Simulation summary

tetragonal Hf₃Co₂Rh (space group #123) by r²SCAN => CIE L* 71, a* value 0.00, b* coordinate in CIELAB colour space -2, C* 2
orthorhombic MgZn₃ (space group #59) by r²SCAN => CIE L* 91, a* value 1, b* coordinate in CIELAB colour space -1, C* 1
rhombohedral Sc₄Hf₃ZrN₈ (space group #166) by r²SCAN => CIE L* 87, a* value -1, b* coordinate in CIELAB colour space 95, C* 95
tetragonal TaNbMo₂ (space group #123) by r²SCAN => CIE L* 78, a* value 3, b* coordinate in CIELAB colour space -1, C* 3